Calculated properties

crystal  theory  remark  log10 of the thermal desorption rate constant k$_{des}$ in s⁻¹ at 200 °C  log10 of the thermal desorption rate constant k$_{des}$ in s⁻¹ at 300 °C  log10 of the thermal desorption rate constant k$_{des}$ in s⁻¹ at 400 °C
O$_2$ adsorbed on Al/Cu-terminated η2-CuAl (001) (b < c < a axis convention)  detailed balance with unit sticking on rev-vdW-DF2  this method missed its lab check on binding energies; some starts fell apart, so it may be short-lived  -20.1  -13.8  -9.3
Al(CH3CH(CH2)CH3)2F adsorbed on Al-terminated Ni2Al3(10-11)  detailed balance with unit sticking on optB88-vdW//rev-vdW-DF2  the same calculation in rev-vdW-DF2 missed its lab check on binding energies  -5.7  -1.4  1.5